- Ag2GaBS4(100) in I-4, #82, slab thickness = 13.7 Å: r²SCAN ionization energy 5.91 eV
- Hf3NbMo2N6 in R3, #146, zirconium-on-hafnium substitution (ZrHf) (site 3 of 3), 1 out of 12: r²SCAN density of states within about 0.4 eV of the Fermi level 0.271 states/eV per atom
- Mg2CuAlSe4 in I-42m, #121, zinc-on-magnesium substitution (ZnMg), 1 out of 8: r²SCAN lattice constant a 5.751 Å, lattice constant c 11.43 Å, mean distance from the doped site to its 4 nearest neighbours 2.468 Å, change in volume per atom -0.910 %
- Zr2NbRh in P4/mmm, #123, palladium-on-rhodium substitution (PdRh), 1 out of 8: r2SCAN+rVV10 density of states within about 0.4 eV of the Fermi level 0.923 states/eV per atom
- Y3CuSnSeS6 in P1, #1, middle impurity pair: PBEsol interaction energy of the pair (negative for attraction) -0.046 eV
- Ti12NiAl3 in P4/mmm, #123, germanium-on-aluminum substitution (GeAl) (site 2 of 2), 1 out of 6: HSE06 substitution energy -0.70 eV
- Ti2CF2, neutral carbon vacancy (VC) in a sheet, 45-site supercell, all Δμ = 0 relative to the elemental phases: HSE06 (remark: doubtful: it includes the strain energy of another functional's geometry) formation energy 3.42 eV
- LiSr4B3N6 in Im-3m, #229, neutral nitrogen vacancy (VN), 28-site supercell, all Δμ = 0 relative to the elemental phases: TM (remark: doubtful: it includes the strain energy of another functional's geometry) formation energy 3.84 eV
- Ti4Nb2Mo in P-1, #2: PET-OMAD-S (machine-learned potential) volume 16.5 Å³ per atom
- RbK2H2F(001) in I4/mmm, #139, slab thickness = 8.4 Å: PBEsol electron affinity 0.81 eV
- Ba2Se3 in P-1, #2: r²SCAN volume 34.3 Å³ per atom
- Au10Zn2Bi in P-1, #2, aluminum-on-zinc substitution (AlZn) (site 1 of 2), 1 out of 4: mBEEF density of states within about 0.4 eV of the Fermi level 0.315 states/eV per atom
- GeGaSbSe in P3m1, #156: rVV10 (remark: doubtful: it relaxed to a cell whose proportions differ from the given one's by over 8%) elastic constant C33 32.45 GPa, elastic constant C44 16.51 GPa, Poisson's ratio (Hill average) 0.264
- filled beta-Mn-type Mo3Pt2N, chromium-on-molybdenum substitution (CrMo), 1 out of 12: HSE06 calculated gap between filled and empty levels 0.000 eV
- MgAu4CuAl2(10-10) in R-3m, #166, slab thickness = 6.4 Å: PBEsol (remark: doubtful: the cells may differ in a second way, such as a distortion that only some of them made, so their differences needn't come from the stated change) work function 4.47 eV
- ScZrF6 in Fm-3m, #225, hafnium-on-zirconium substitution (HfZr), 1 out of 4: PBEsol density of states within about 0.4 eV of the Fermi level 0.535 states/eV per atom
- ordered GaTe0.5Se0.5 in P6_3mc, #186, isolated sheet, 3 layers thick: r2SCAN+D3(BJ) (remark: doubtful) ionization energy 5.70 eV
- MoW2O8 in Amm2, #38: AM05+U density of states within about 0.4 eV of the Fermi level 0.289 states/eV per atom
- LaAgSeSO8 in P3m1, #156: PBEsol formation energy -1.55 eV per atom
- TaNiCuZn in F-43m, #216: r2SCAN+rVV10 density of states within about 0.4 eV of the Fermi level 0.420 states/eV per atom
- TiWCr2N2 in P4mm, #99: PBEsol elastic constant C33 573.3 GPa, elastic constant C44 141.4 GPa, Poisson's ratio (Hill average) 0.258, longitudinal speed of sound in a polycrystal 7.557 km/s, transverse speed of sound in a polycrystal 4.314 km/s, elastic Debye temperature 657.3 K
- MnFe4Ni5(110) in P4/m, #83, slab thickness = 11.7 Å: r2SCAN+rVV10 density of states within about 0.2 eV of the Fermi level 0.601 states/eV per atom, spin polarisation near the Fermi level -52.03 %, largest spin moment on one atom 3.665 μB
- Cu2HfS3 in P2_1/m, #11: PBEsol onset of strong absorption (10 per μm) 1.810 eV, reflectance at 589 nm 38.94 %, refractive index at 589 nm 3.951, extinction coefficient at 589 nm 1.171, refractive index at 193 nm 2.158, extinction coefficient at 193 nm 1.605
- Ba2MoO4 in I4/mmm, (001) surface, 20.2 Å film: PBEsol density of states within about 0.2 eV of the Fermi level 0.423 states/eV per atom
- MgNi2Cu3 in R-3m, #166: HSE06 calculated band gap 0.00 eV
- MgAg2GeS4 in I-4: PBEsol elastic Debye temperature 244.2 K
- CaMg5La4 in P4/mmm: r2SCAN+D3(BJ) volume 30.8 Å³ per atom
- TiCr2Pt9 in P4/mmm: BEEF-vdW density of states within about 0.4 eV of the Fermi level 0.877 states/eV per atom, spin polarisation near the Fermi level 50.23 %, largest spin moment on one atom 2.884 μB
- iron digermanide (FeGe2), slab model of the (100) surface, around 9 angstroms thick, outermost germanium swapped out for silicon: r²SCAN density of states within about 0.2 eV of the Fermi level 0.495 states/eV per atom, spin polarisation near the Fermi level -24.02 %, largest spin moment on one atom 2.338 μB
- Y2IrNi in P21/m, (100) surface, 10.4 Å film: r²SCAN work function 2.82 eV
- PbSnSSe(11-20) in R3m, #160, slab thickness = 8.4 Å: PBEsol (remark: doubtful: the cells may differ in a second way, such as a distortion that only some of them made, so their differences needn't come from the stated change) ionization energy 4.38 eV
- Cd2Zn3Se5 in R3m, (11-20) surface, 8.2 Å film: HSE06 calculated band gap 2.55 eV